| Formula | Symmetry | System | Theory | Remark | Result | experiment |
|---|---|---|---|---|---|---|
| TaNi2Pd | Pmmn | - | r²SCAN | - | compression modulus 236 GPa | - |
| CuIrTe4 | P2/m, no. 10 | - | r²SCAN+rVV10 | - | compression modulus 81 GPa | - |
| Al2W3N6 | P6_3/mcm, no. 193 | - | r²SCAN, quasi-harmonic to first order | - | mean linear thermal expansion coefficient at room temperature from r2SCAN 4.6 10⁻⁶/K; r²SCAN mean coefficient of linear thermal expansion (CLTE) between 300 and 1000 K 6.1 10⁻⁶/K; r2SCAN Grüneisen parameter γ at room temperature 1.45; thermal pressure coefficient αK_T at room temperature calculated with r²SCAN 4.07 MPa/K; axial thermal expansivity along a at room temperature from r²SCAN 4.4 10⁻⁶/K; linear thermal expansion coefficient along the b axis at room temperature (r2SCAN) 4.4 10⁻⁶/K | - |
| MgAl6SiAs8 | P-42_1m, no. 113 | (104) face | r²SCAN | - | ionization potential (IP) 5.30 eV | - |
| ZrZn3 | Pm-3m, no. 221 | - | r²SCAN | - | energy relative to competing phases 40 meV atom⁻¹; DOS(E_F) 0.62 per eV per atom | - |
| WO3 | Amm2 | - | LDA | - | ΔH_f -2.45 eV per atom | WO3 (P21/c): formation enthalpy = -201.45 kcal/mol (298 K, yellow form) |
| Sc6Hf2WC8 | P-31m, no. 162 | compare: mixture | LDA | - | calculated LDA band gap 0.00 eV | - |
| ScHgB | R-3m, no. 166 | (0001) face | r²SCAN | - | E_vac − E_F 4.14 eV | - |
| W6Re2PtC7 | R-3m, no. 166 | - | r²SCAN | - | atomic volume 10.9 Å³ per atom | - |
| CsNb14V9Mo2Cr12Si6Te2 | P-6m2, no. 187 | - | r²SCAN | - | total magnetic moment per atom 0.00 μB/atom | - |
| IrSnAs | Pmn2_1, no. 31 | - | r²SCAN+rVV10 | - | ΔH_f -0.36 eV per atom | - |
| CsNd2CuSe4 | P2/m, no. 10 | - | HSE06 | 4f moments left out | total magnetic moment per atom 0.00 μB/atom | - |